Computed values

r²SCAN on r²SCAN+rVV10 geometries run on pristine copper (111) substrate, surface Cu atom (bonded to 9 Cu, and to Al of the adsorbate; 0.1 Å above the adsorbate-free surface's top heavy atom) beside the adsorbed product of the step AlMe2(OiPr) → AlMe(OiPr)* + Me*, coverage 1.14 per nm² (remark: the product may have lower forms) finished: ground-state partial charge on Cu from Bader analysis = -0.04 e, QTAIM charge of Cu in the presence of the core hole, including the hole's charge = 0.45 e
r2SCAN run on Ni2Si [Pnma], Cu_{Ni} center, the lowest of the inequivalent sites finished: Cu Bader charge = 0.03 e, magnetic moment on the Cu atom = 0 μ_B, defect relaxation volume = 1.7 Å^3, minimum Cu-Si distance = 2.39 Å, minimum Cu-Ni distance = 2.51 Å